At the PBEsol ΔSCF on HSE06 geometries level, a Si atom (bonded to 3 O at 1.69 to 1.78 Å; 1.5 Å from the defect's centre; 2.1 Å into the amorphous SiO2 from the interface) at an O vacancy (charge -1; spin moment 1 μB; 3.1 Å into the amorphous SiO2 from the interface) in a stack of amorphous HfO2 on amorphous SiO2 (remark: atoms' shifts narrowly missed their lab check; one small model of the interface; the frozen core made Si's shifts 12% too large in test molecules; not converged with the cell's size) shows a ΔE_init(Si 2p) relative to the mean binding energy inside defect-free a-SiO2 of -1.01 eV.